Computed values

Within r2SCAN+rVV10, the band of the bend of CH bonded to two C (mixed with the C-C stretch of CH bonded to two C; O-C stretch of CH3 bonded to O; the 3rd highest in wavenumber of 8 such; one mode per cell) at the reacting site after the step O-H* + SiPh(OMe)3 → O-SiPh(OMe)2* + MeOH on alpha-cristobalite SiO₂ (101) surface carrying 4.9 × 10¹⁴ single silanols/cm² (in-plane cell area of 1.6 nm²) (remark: such values missed their lab check in r2SCAN+rVV10; the product may have lower forms) is found to have a harmonic frequency ω of 1098 cm^-1.